| Formula | System | Method | Calculated bandgap energy [eV] |
|---|---|---|---|
| CdI2-type silicon(IV) sulfide | +4.5% shear strain between [0001] and [1-100] | HSE06+D3 | 2.20 |